First-principles data

In2AsN (P4/mmm, tetragonal) | LAK (remark: doubtful: the cell and its end members may not have kept one structure) | mixing enthalpy with respect to Fm-3m InN and Fm-3m InAs: 454.9 meV/atom
In4As3N (Pm-3m, cubic) | hybrid DFT (HSE06) (remark: doubtful: the cell and its end members may not have kept one structure) | mixing enthalpy with respect to Fm-3m InN and Fm-3m InAs: 318.9 meV/atom